Computed values

Task: estimate the PBEsol result for Hg₂Zn₂Cd₂S₃Se₃ (space group P1, No. 1).
Answer: volume 24.7 Å³ per atom

Q: What does rSCAN give for In₂Sb₇ (space group P3̄1m, No. 162) (remark: doubtful)?
A: The density of states within about 0.2 eV of the Fermi level is 0.329 states/eV per atom.

Task: estimate the r2SCAN+D3(BJ) result for Ti2ZrS2Se4 (space group P3m1).
Answer: density 4.559 g/cm³, mean distance to the nearest neighbour 2.573 Å, lattice constant a 3.510 Å and mean distance from the Zr site to its 6 nearest neighbours 2.567 Å

Task: estimate the HSE06 result for BiIrS (space group P2₁3, No. 198) (-3.6% strain along [001], no Poisson relaxation).
Answer: calculated band gap 1.48 eV

Q: What does r2SCAN give for Pd5Ag (space group C2/m) (-1% biaxial strain in the (001) plane)?
A: The volume is 15.1 Å³ per atom.

Task: estimate the HSE06 result for CuYBaTe₂Se (space group Cmc2₁, No. 36).
Answer: calculated band gap 1.35 eV

Q: What does vdW-DF2 give for IrTeBr (space group P3m1, No. 156)?
A: The formation energy is -0.39 eV per atom.

Task: estimate the r2SCAN result for NiAs-type scandium monotelluride ((101̄0)-plane biaxial strain: -0.5%).
Answer: reflectance at 589 nm 21.31 %, refractive index at 589 nm 1.807, extinction coefficient at 589 nm 1.143, refractive index at 193 nm 1.964 and extinction coefficient at 193 nm 2.295

Q: What does PBEsol give for BiSr₂I (space group P4/mmm, No. 123) (same cell size and shape as Ca₂BiI)?
A: The bulk modulus is 50 GPa.

Q: What does r2SCAN give for ordered GeS₀.₅Te₀.₅ (space group R3m, No. 160) ((0001)-plane biaxial strain: +1.5%)?
A: The calculated band gap is 0.75 eV.

Q: What does HSE06 give for Sc2FeAlC (space group P4/mmm) (at 3 GPa)?
A: The volume is 14.5 Å³ per atom.

Q: What does B3LYP give for ordered Cd₀.₃₇₅Hg₀.₆₂₅S₀.₈₇₅Se₀.₁₂₅ (space group P3m1, No. 156)?
A: The calculated band gap is 0.65 eV.

Q: What does PBEsol give for MnMg₆As₂ (space group P6̄2m, No. 189) (ε_[0001] = +1.5%, uniaxial)?
A: The mean transverse strain is -0.442 %.

Task: estimate the HSE06 result for Bi₂PrZn₃ (space group P3̄m1, No. 164).
Answer: calculated band gap 0.00 eV

Q: What does rev-vdW-DF2 give for Mo₃SnSe₃Te₅ (space group P3m1, No. 156)?
A: The formation energy is -0.30 eV per atom.

Q: What does r2SCAN give for CoBaAgH₆ (space group F4̄3m, No. 216)?
A: The formation energy is -0.21 eV per atom.